When a neutral Ir monovacancy (site 1 of 2) in VIr3 [I4/mmm, tetragonal] (calculated in a cell of 32 atoms) is calculated with DFT-r2SCAN, the mean outward shift of the defect site's first shell of neighbours is -0.030 Å and the largest shift of a host atom is 0.059 Å. When TiNbN2 [P3m1, trigonal] is calculated with DFT-PBE, the lattice constant a is 3.205 Å, the lattice constant c is 5.706 Å, the density is 5.520 g/cm³, the mean distance to the nearest neighbour is 1.975 Å and the shortest distance between two atoms is 1.946 Å.